DFT results

TaNbWP3 (Amm2) by DFT-PBE => cell volume per atom 15.6 Å³ per atom
GeSi2C2Sn (I-4m2), neutral Ge-on-Si antisite defect (GeSi), relative to the pure elements, supercell of 30 atoms by r2SCAN+rVV10 (remark: doubtful: it includes the strain energy of another functional's geometry) => defect formation energy 0.47 eV
cubic KBH4 (F-43m), (001) surface, 10.0 Å film by DFT-PBE => film thickness t from the outermost nuclear positions 8.206 Å, shortest interatomic distance 1.229 Å
V5S4 (I4/m), Se substituting for S, 1 in 12 by DFT-r2SCAN => cell parameter a 8.958 Å, lattice parameter c 3.182 Å, doped-site bond distance d_avg, averaged over the 6 nearest neighbours 2.497 Å, per-atom volume change ΔV/V0 1.067 %